Simulation summary

Crystal, Case, Functional, Remark, Result
surface step HCOOH* + O* → HCOO* + OH* on an Ru(0001) slab carrying 5.9 preadsorbed O atoms per nm², in-plane cell area 1.02 nm², optB88-vdW//rev-vdW-DF2, not checked against measurements, reaction energy with each species adsorbed separately -0.32 eV
amorphous Nb2O5, "reaction Nb-O + H2 → Nb-H + H-O of one molecule with one Nb-O bond, at one 1.89 Å bond picked as typical, with the attacked Nb bonded to 7 O, and the leaving O to 2 Nb at an angle of 139° to the bond", r2SCAN on r2SCAN+rVV10 geometries, the same calculation in r2SCAN+rVV10 missed its lab check on reaction energies; a learned potential made the glass; other bonds change too; the search is unsure in glasses with a metal; reducing the cations instead may be far more favourable; the attacked bond doesn't fully break, "ΔE_rxn (vs. free molecule + empty glass, negative = favourable) 1.34 eV"
the reaction Ni(CH3CH(CH2)CH3)Cl* + H* → NiCl* + CH3CH(CH3)CH3* on Al-terminated Ni2Al3(10-11), -, rev-vdW-DF2, this method puts whole depositions too far uphill, reaction energy with each species adsorbed separately 0.04 eV
(110) surface of germanium with every outermost atom terminated by a single hydrogen atom, "etch step (*Ge)GeF3 → *GeF + GeF2(g) (GeF2 leaving; once the site has reacted with 2 HF), simulation cell of 1.36 nm²", r2SCAN+rVV10, this method missed its lab check on desorption; may include the relief of strain in an etched pit, reaction energy ΔE with the products at infinite separation 0.39 eV
β-Si3N4(0001) with 6.0 NH2 and 6.0 NH per nm², "reaction N-H* + N-Si(NH2)3* → (N)2Si(NH2)2* + NH3 (condensation; following N-H* + SiCl4 → N-SiCl3* + HCl and then N-SiCl3* + NH3 → N-SiCl2(NH2)* + HCl and then N-SiCl2(NH2)* + NH3 → N-SiCl(NH2)2* + HCl and then N-SiCl(NH2)2* + NH3 → N-Si(NH2)3* + HCl; the grafted Si is bonded to one NH of the surface), 1.50 nm² cell", RPBE//r2SCAN+rVV10, not checked against measurements, reaction energy ΔE with the products at infinite separation 0.55 eV
reaction ZrHCp2Cl* → ZrCp2Cl* + H* on Al-terminated D023-ZrAl3(110), -, rev-vdW-DF2, this method puts whole depositions too far uphill, reaction energy with each species adsorbed separately 0.20 eV
bond-breaking step Al(CH₃)₂Cl* → Al(CH₃)Cl* + CH₃* on η2-CuAl(001) (b < c < a) terminated in Al/Cu, -, optB88-vdW//rev-vdW-DF2, this method puts whole depositions too far uphill, reaction energy with each species adsorbed separately -0.20 eV
the reaction Ta(CH3O)5(NH)* + H* → Ta(CH3O)4(NH)* + CH3OH* on N-terminated ε-TaN(10-11), -, rev-vdW-DF2, this method puts whole depositions too far uphill, reaction energy with each species adsorbed separately 0.43 eV
hydroxylated rutile SnO₂(110) with 4.7 on-top OH and 4.7 bridging OH per square nanometre, "reaction O-H* + Sn(OtBu)4 → O-Sn(OtBu)3* + tBuOH (first ligand exchange), A = 1.29 nm² per surface cell", r2SCAN+rVV10, not checked against measurements; sensitive to the slab's thickness, "E(separated products) − E(separated reactants) -0.56 eV; E(separated products, best site found) − E(separated reactants) -1.16 eV; reaction energy ΔE, separated reactants → adsorbed products (before desorption) -1.34 eV; ΔE_des of the gaseous product 0.77 eV"
the reaction AlH(CH3)2* → Al(CH3)2* + H* on Al-terminated θ-CuAl2(001) precovered with 2.2 Me-amd per nm², "1.83 nm² cell, Me-amd: N,N'-dimethylacetamidinate", rev-vdW-DF2, this method puts whole depositions too far uphill; the layer has a lower arrangement that the search missed, reaction energy with each species adsorbed separately 0.49 eV
(100) silicon with a 2×1 dimer reconstruction and every dimer atom singly H-terminated, "etch step (*Si)2(*SiH)Si• + XeF2(g) → (*Si)2(*SiH)SiF + XeF(g) (the dangling bond taking F from XeF2), simulation cell of 1.18 nm²", HSE06-D3(BJ)//r2SCAN+rVV10, not checked against measurements; other bonds change too, net energy change from isolated reactants to isolated products -3.28 eV; energy of the adsorbed products relative to the separated reactants -6.34 eV; E_des of the gaseous product 3.06 eV
the reaction H2* → 2 H* on Ni-terminated δ-Ni2Si(100) (axes b < a < c) precovered with 5.7 SiCl per nm², 1.05 nm² cell, rev-vdW-DF2, not checked against measurements, reaction energy with each species adsorbed separately -0.16 eV
reaction Ir(MeCp)(chd)* + O* → Ir(MeCp)* + cyclo[CH(O)CHCH2CH2CHCH]* on Ir(100), "chd: 1,3-cyclohexadiene", rev-vdW-DF2, "this method puts whole depositions too far uphill; an adsorbate's ring lies on the surface, and has nearly left its metal", reaction energy with each species adsorbed separately -0.73 eV
clean surface of amorphous HfO₂, "etch step *HfBr3 + HBr(g) → *HfBr3-Br + H (on 1 O), where Br is shared with Hf and Hf (HBr splitting its H-Br bond; once the site has reacted with 3 HBr), surface area of 1.19 nm² per cell", ωB97M-V//r2SCAN+rVV10, not checked against measurements; a surface atom is also pulled from its site; one patch of a glass that a learned potential made; other bonds change too; the product isn't quite the equation's, reaction energy from the separated reactants to the product -1.50 eV
reaction Rh(EtCp)(chd)* → Rh(EtCp)* + chd* on Rh(100), "chd: 1,3-cyclohexadiene", optB88-vdW//rev-vdW-DF2, this method puts whole depositions too far uphill, reaction energy with each species adsorbed separately -2.70 eV
"surface reaction SiI₂CH₃_ads → CH₃_ads + SiI₂_ads on Mo₅Si₃(110), Si termination", -, rev-vdW-DF2, not checked against measurements, reaction energy with each species adsorbed separately -0.22 eV